First-principles data

At the r2SCAN level, tetragonal RbAuC2 (space group P4/mmm, #123) shows a ΔH_f of 0.13 eV/atom.
At the r²SCAN+rVV10 level, triclinic C11H13Cl2N3OPt (space group P-1, #2) shows a ΔH_f of -0.19 eV/atom.
According to r2SCAN, U2AsON (space group P3m1) has a ΔH_f of -2.13 eV/atom.
At the r2SCAN level, rhombohedral Ca2Pd3Cu (space group R-3m, #166) shows a ΔH_f of -0.63 eV/atom.